Calculated properties

Compound  Space group  Case  Method  Result
TaRuAs  F-43m  +3% biaxial strain in the (111) plane  SCAN  total energy per atom referenced to zero strain 33.73 meV atom⁻¹; mean biaxial stress (tension positive) 10.04 GPa
B6Sb5P  P31m, No. 157  +4.5% [11-20]/[0001] shear strain  DFT (r2SCAN)  total energy per atom referenced to zero strain 8.986 meV atom⁻¹; shear stress τ 3.799 GPa